We ran LDA on r2SCAN geometries on glide on (111) with slip vector 1/2[1-10] in cubic AsGa (F-43m, cubic) (shuffle set, free-hole concentration of 2×10²⁰ cm⁻³) (remark: not checked against measurements) and found that its γ_us (normal relaxation only) is 1201 mJ/m².
When glide on (0001) with slip vector 1/3[2-1-10] in hexagonal AsIn (P6_3mc, hexagonal) (on the shuffle plane) is calculated with HSE06 on r2SCAN geometries (remark: not checked against measurements; the cell has little or no gap), the γ_us (normal relaxation only) is 904 mJ/m².
When slip on (201) with slip vector [010] in orthorhombic Ag3Sn (Pmmn, orthorhombic) (interplanar spacing at the slip plane 1.70 Å, lattice parameters b < c < a) is calculated with RPBE on r2SCAN geometries (remark: not checked against measurements), the γ_us (normal relaxation only) is 563 mJ/m².
We ran HSE06 on r2SCAN geometries on glide on (0001) with slip vector 1/3[2-1-10] in hexagonal CSi (P6_3mc, hexagonal) (on the shuffle plane) (remark: not checked against measurements) and found that its γ_us (normal relaxation only) is 4326 mJ/m².
When glide on (10-11) with slip vector 1/3[-12-10] in hexagonal Sc (P6_3/mmc, hexagonal) is calculated with r2SCAN (remark: not checked against measurements), the unstable stacking-fault energy, also relaxed sideways is 529 mJ/m² and the normalised shear displacement at the peak of the γ-line, relaxed laterally and along the normal is 0.5.
We ran LDA on r2SCAN geometries on glide on (0001) with slip vector 1/3[1-100] in hexagonal InN (P6_3mc, hexagonal) (slip between the closely spaced atomic planes (glide set)) (remark: not checked against measurements) and found that its γ_us (normal relaxation only) is 1487 mJ/m² and its GSFE at full slip (normal relaxation only) is 70.3 mJ/m².
We ran r2SCAN on slip by 1/2[1-10] on (111) in AuAl2 (Fm-3m) (between atomic planes 1.74 Å apart) (remark: not checked against measurements) and found that its γ_us (normal relaxation only) is 1361 mJ/m², its fraction of the full slip at which the generalized stacking fault energy peaks, relaxed only along the normal is 0.5 and its τ_max (relaxed only along the normal) is 10.44 GPa.
We ran LDA on r2SCAN geometries on glide on (0001) with slip vector 1/3[1-100] in hexagonal Ru (P6_3/mmc, hexagonal) (3% out-of-plane compression, with work against the resulting constant stress counted in the energy) (remark: not checked against measurements) and found that its γ_us (normal relaxation only) is 1311 mJ/m² and its GSFE at full slip (normal relaxation only) is 849 mJ/m².
We ran r2SCAN on slip on (100) with slip vector [001] in cubic AlFe (Pm-3m, cubic) (remark: not checked against measurements) and found that its γ_us (normal relaxation only) is 2448 mJ/m², its fraction of the full slip at which the generalized stacking fault energy peaks, relaxed only along the normal is 0.5 and its τ_max (relaxed only along the normal) is 28.43 GPa.
We ran r2SCAN on slip by 1/2[1-10] on (111) in AlAs (F-43m) (in the shuffle set, with 10×10²⁰ free electrons per cm³) (remark: not checked against measurements) and found that its unstable stacking-fault energy, also relaxed sideways is 957 mJ/m² and its normalised shear displacement at the peak of the γ-line, relaxed laterally and along the normal is 0.5.
When glide on (0001) with slip vector 1/3[1-100] in hexagonal SZn (P6_3mc, hexagonal) (slip between the closely spaced atomic planes (glide set)) is calculated with PBEsol on r2SCAN geometries (remark: not checked against measurements), the γ_us (normal relaxation only) is 800 mJ/m² and the GSFE at full slip (normal relaxation only) is -14.3 mJ/m².
We ran LDA on r2SCAN geometries on glide on (111) with slip vector 1/2[1-10] in cubic TeZn (F-43m, cubic) (on the shuffle plane) (remark: not checked against measurements) and found that its γ_us (normal relaxation only) is 767 mJ/m².
We ran r2SCAN on glide on (11-22) with slip vector 1/3[-1-123] in hexagonal Ge (P6_3/mmc, hexagonal) (d = 1.28 Å between the atomic planes on either side of the cut) (remark: not checked against measurements) and found that its γ_us (normal relaxation only) is 1958 mJ/m², its fraction of the full slip at which the generalized stacking fault energy peaks, relaxed only along the normal is 0.75 and its τ_max (relaxed only along the normal) is 20.53 GPa.
We ran HSE06 on r2SCAN geometries on glide on (111) with slip vector 1/6[11-2] in cubic Si (Fd-3m, cubic) (twinning-type slip in the glide set, adjacent to an intrinsic stacking fault) (remark: not checked against measurements) and found that its γ_us (normal relaxation only, referenced to perfect crystal) is 2020 mJ/m² and its γ at the end point of the slip curve, zero at the perfect crystal, atoms relaxed only perpendicular to the slip plane is 38.0 mJ/m².
We ran PBEsol on r2SCAN geometries on slip by 1/3[-1-123] on (11-22) in Os (P63/mmc) (remark: not checked against measurements) and found that its unstable stacking-fault energy, also relaxed sideways is 3038 mJ/m².
When slip by 1/2[1-11] on (110) in MoSi2 (I4/mmm) (between atomic planes 2.20 Å apart, under 3% compressive strain along the plane's normal, counting the work against that constant stress) is calculated with RPBE on r2SCAN geometries (remark: not checked against measurements), the γ_us (normal relaxation only) is 2440 mJ/m².
When glide on (111) with slip vector 1/6[11-2] in cubic Cu (Fm-3m, cubic) is calculated with RPBE on r2SCAN geometries (remark: not checked against measurements), the γ_us (normal relaxation only) is 153 mJ/m² and the GSFE at full slip (normal relaxation only) is 38.2 mJ/m².
When glide on (111) with slip vector 1/2[1-10] in cubic AlSb (F-43m, cubic) (shuffle set, free-hole concentration of 2×10²⁰ cm⁻³) is calculated with HSE06 on r2SCAN geometries (remark: not checked against measurements), the unstable stacking-fault energy, also relaxed sideways is 930 mJ/m².
When slip on (101) with slip vector [010] in orthorhombic GePt (Pnma, orthorhombic) (spacing of the two atomic layers either side of the cut: 1.60 Å, lattice constants in the order b < a < c) is calculated with r2SCAN (remark: not checked against measurements), the unstable stacking-fault energy, also relaxed sideways is 499 mJ/m² and the normalised shear displacement at the peak of the γ-line, relaxed laterally and along the normal is 0.29.
We ran PBEsol on r2SCAN geometries on glide on (111) with slip vector 1/6[11-2] in cubic GaP (F-43m, cubic) (slip between the closely spaced atomic planes (glide set)) (remark: not checked against measurements) and found that its γ_us (normal relaxation only) is 1412 mJ/m² and its GSFE at full slip (normal relaxation only) is 37.8 mJ/m².
When glide on (0001) with slip vector 1/3[1-100] in hexagonal CdS (P6_3mc, hexagonal) (glide set, ε_∥ = −2% (biaxial, in the slip plane, tension positive)) is calculated with PBEsol on r2SCAN geometries (remark: not checked against measurements), the γ_us (normal relaxation only) is 677 mJ/m² and the GSFE at full slip (normal relaxation only) is 9.6 mJ/m².
We ran RPBE on r2SCAN geometries on glide on (10-11) with slip vector 1/3[-12-10] in hexagonal Zn (P6_3/mmc, hexagonal) (remark: not checked against measurements) and found that its unstable stacking-fault energy, also relaxed sideways is 354 mJ/m².
When glide on (111) with slip vector 1/2[1-10] in cubic GaSb (F-43m, cubic) (shuffle plane, 3% tension along the slip-plane normal, work done against that constant stress included) is calculated with r2SCAN (remark: not checked against measurements), the γ_us (normal relaxation only) is 1009 mJ/m², the fraction of the full slip at which the generalized stacking fault energy peaks, relaxed only along the normal is 0.5 and the τ_max (relaxed only along the normal) is 8.08 GPa.
When glide on (111) with slip vector 1/2[1-10] in cubic BP (F-43m, cubic) (slip between the closely spaced atomic planes (glide set)) is calculated with HSE06 on r2SCAN geometries (remark: not checked against measurements), the unstable stacking-fault energy, also relaxed sideways is 3059 mJ/m².